Simulation summary

Task: estimate the r2SCAN+rVV10 result for a free-standing (111) slab of polar orthorhombic (Pca21) HfO2 with 5 cation layers (bulk P along [001], H2O surface density of 6 per 45 Å² on each of the two faces) (remark: not checked against measurements).
Answer: avg. cation Bader charge, cation layer no. 1 from positive polar face 2.67 e, avg. cation Bader charge, cation layer no. 2 from positive polar face 2.66 e, avg. cation Bader charge, cation layer no. 3 from positive polar face 2.66 e, avg. cation Bader charge, cation layer no. 4 from positive polar face 2.66 e and avg. cation Bader charge, cation layer no. 5 from positive polar face 2.67 e